DFT results

r2SCAN+rVV10 predicts that W(110) under 3% of biaxial compression has a d-band centre of top-layer W relative to the Fermi level of -0.04 eV.
r2SCAN+rVV10 gives two layers of pseudomorphic W on Ta(110) (remark: the added element's arrangement is assumed) a d-band centre of top-layer W relative to the Fermi level of 0.22 eV.